DFT results

RPBE//rev-vdW-DF2 predicts that the reaction Mo(N(CH3)2)4* → Mo(CH3NCH2)(N(CH3)2)3* + H* on Mo(110) precovered with 11.4 H per nm² (1.75 nm² cell) (remark: the reactant is unbound in this method, so this means little) has an E_a from the adsorbed reactant of 0.88 eV.

optB88-vdW//rev-vdW-DF2 gives Mo(NH3)(CO)3* → Mo(NH2)(CO)3* + H* on the Mo/N-terminated β-Mo2N(001) surface (remark: the same calculation in rev-vdW-DF2 missed its lab check) an E_a from the adsorbed reactant of 1.37 eV.

RPBE//rev-vdW-DF2 predicts that the elementary step SiCl3CH3* → SiCl2CH3* + Cl* on Si-terminated MoSi2(10-11) (hexagonal phase) (remark: the reactant is unbound in this method, so this means little) has an E_a from the adsorbed reactant of 1.16 eV.

RPBE//rev-vdW-DF2 predicts that the decomposition step of surface-bound cyclic C(CO)CHCHCHCH to cyclic C(C)CHCHCHCH plus adsorbed O on Rh(211) has an E_a from the adsorbed reactant of 1.20 eV and an E_TS − E(gas-phase reactant) of -0.82 eV.